Q: What does PBEsol give for tetragonal Ga3Al2P2Sb3 in I-4m2 (using the Ga3Al2As2Sb3 cell parameters)?
A: The single-crystal elastic constant C44 is 41.44 GPa, the ν_H is 0.224, the longitudinal acoustic velocity (polycrystalline average) is 4.688 km s⁻¹, the aggregate shear-wave velocity V_S is 2.796 km s⁻¹ and the θ_D^el is 309.6 K.

Task: estimate the SevenNet-l3i5 (machine-learned potential) result for tetragonal K2HgSnSe4 in I-42m.
Answer: single-crystal elastic constant C44 3.50 GPa, ν_H 0.326, longitudinal acoustic velocity (polycrystalline average) 2.306 km s⁻¹, aggregate shear-wave velocity V_S 1.172 km s⁻¹ and θ_D^el 125.4 K

Q: What does GFN1-xTB (tight binding) give for rhombohedral Pb3CdTe4 in R-3m?
A: The single-crystal elastic constant C44 is 45.88 GPa, the ν_H is 0.340, the longitudinal acoustic velocity (polycrystalline average) is 3.622 km s⁻¹, the aggregate shear-wave velocity V_S is 1.785 km s⁻¹ and the θ_D^el is 192.5 K.

Q: What does SevenNet-l3i5+D3(BJ) (machine-learned potential) give for trigonal SrNb2Se6 in P-31m?
A: The single-crystal elastic constant C44 is 8.52 GPa, the ν_H is 0.412, the longitudinal acoustic velocity (polycrystalline average) is 3.193 km s⁻¹, the aggregate shear-wave velocity V_S is 1.233 km s⁻¹ and the θ_D^el is 139.6 K.

Q: What does PET-OMat-S (machine-learned potential) give for Zr4WMn5 in P4/mmm (on the lattice of Ti4WMn5)?
A: The single-crystal elastic constant C44 is 67.22 GPa, the ν_H is 0.362, the longitudinal acoustic velocity (polycrystalline average) is 6.495 km s⁻¹, the aggregate shear-wave velocity V_S is 3.025 km s⁻¹ and the θ_D^el is 427.9 K.

Task: estimate the SevenNet-l3i5 (machine-learned potential) result for tetragonal MnRh2Cd4 in P4/mmm (using the MnRh2Ga4 cell parameters).
Answer: single-crystal elastic constant C44 49.30 GPa, ν_H 0.438, longitudinal acoustic velocity (polycrystalline average) 4.428 km s⁻¹, aggregate shear-wave velocity V_S 1.467 km s⁻¹ and θ_D^el 200.6 K

Task: estimate the PET-OMat-S (machine-learned potential) result for tetragonal La2Rh4GaAl3 in P-4m2.
Answer: single-crystal elastic constant C44 21.34 GPa, ν_H 0.389, longitudinal acoustic velocity (polycrystalline average) 4.443 km s⁻¹, aggregate shear-wave velocity V_S 1.895 km s⁻¹ and θ_D^el 238.5 K

Q: What does MACE-MPA-0 (machine-learned potential) give for hexagonal CaCuOS in P6_3mc?
A: The single-crystal elastic constant C44 is 25.37 GPa, the ν_H is 0.329, the longitudinal acoustic velocity (polycrystalline average) is 5.529 km s⁻¹, the aggregate shear-wave velocity V_S is 2.794 km s⁻¹ and the θ_D^el is 365.4 K.

Task: estimate the MACE-MPA-0 (machine-learned potential) result for Ni7Pd2 in P-31m.
Answer: single-crystal elastic constant C44 73.68 GPa, ν_H 0.318, longitudinal acoustic velocity (polycrystalline average) 5.617 km s⁻¹, aggregate shear-wave velocity V_S 2.904 km s⁻¹ and θ_D^el 422.0 K

Task: estimate the PET-OMAD-S (machine-learned potential) result for tetragonal AgAlPbSe4 in I-4.
Answer: single-crystal elastic constant C44 23.10 GPa, ν_H 0.278, longitudinal acoustic velocity (polycrystalline average) 2.810 km s⁻¹, aggregate shear-wave velocity V_S 1.558 km s⁻¹ and θ_D^el 172.4 K

Q: What does PET-OMat-S (machine-learned potential) give for tetragonal Hf8NiAu3 in P4/mmm?
A: The single-crystal elastic constant C44 is 69.33 GPa, the ν_H is 0.324, the longitudinal acoustic velocity (polycrystalline average) is 3.685 km s⁻¹, the aggregate shear-wave velocity V_S is 1.879 km s⁻¹ and the θ_D^el is 231.3 K.

Q: What does SevenNet-0 (machine-learned potential) give for Al3MoRu2 in P4/mmm (on the lattice of Ti3MoRu2)?
A: The single-crystal elastic constant C44 is 58.30 GPa, the ν_H is 0.376, the longitudinal acoustic velocity (polycrystalline average) is 5.014 km s⁻¹, the aggregate shear-wave velocity V_S is 2.234 km s⁻¹ and the θ_D^el is 303.7 K.